Calculations on a C atom (in C12H34N4Zr; bonded to 3 H and C; 1.3 Å above the adsorbate-free surface's top heavy atom; one of 3 alike) of reacted Zr(NEtMe)4 (turned into C12H34N4Zr (with H2 from the slab, on O)) on amorphous SiO2 with 4.1 OH per nm² (coverage 0.69 per nm²) with r2SCAN ΔSCF on r2SCAN+rVV10 geometries (remark: its lab check passed, but had no case like this; one small patch, and a learned potential made the glass; the surface is metastable, as it has a lower form; other products may be lower) yield a core-level C 1s binding energy (from the vacuum level of the adsorbate-free surface, calibrated to one measured line) of 290.63 eV.